Simulation summary

| compound | symmetry | system | theory | computed energy gap [eV] |
|---|---|---|---|---|
| Sn3Ge | C2/m | uniaxially strained by +1.5% along [100], zero transverse strain | DFT-PBEsol | 0.00 |